Simulation summary

CaF2 (space group Fm-3m), (331) surface, ending in F over Ca
functional: r²SCAN
outer atoms move out from slab middle (F): 0.00 Å

C54 TiGe2, (010)-oriented surface, outermost layer Ge, subsurface Ti
functional: r²SCAN
outer atoms move out from slab middle (Ge): -0.13 Å

BaPdSi2 (space group Pmmn, no. 59), (010)-oriented surface, outermost layer Si, subsurface BaPd
functional: r²SCAN
outer atoms move out from slab middle (Si): -0.30 Å

BaNi2Si2 (space group Cmcm, no. 63), (111)-oriented surface, outermost layer Si, subsurface Ni
functional: r²SCAN
outer atoms move out from slab middle (Si): -0.06 Å